Simulation summary

Task: estimate the r2SCAN on r2SCAN+rVV10 geometries result for a free-standing Hf0.5Zr0.5O2 slab (parent phase: monoclinic P21/c, orientation: (001), cation layers: 6) (Hf and Zr in alternate planes, 2×1 cell, bare, doped with 2 N for O and 1 O vacancy per 53 Å² cell, dopants in the second cation layer at the face with the lower vacuum level before doping) (remark: the same calculation in r2SCAN+rVV10 missed its lab check; the doped film is only metastable with the dopants in the middle).
Answer: segregation energy from the film's middle (negative if favorable) -0.033 eV per N